Simulation summary

When ordered AlTa₀.₂₅Nb₀.₇₅O₄ (space group #71) is calculated with GGA-PBE (remark: doubtful: it includes the strain energy of another functional's geometry), the mixing energy relative to AlNbO₄ and AlTaO₄ in the Cmmm structure is -0.097 meV atom⁻¹.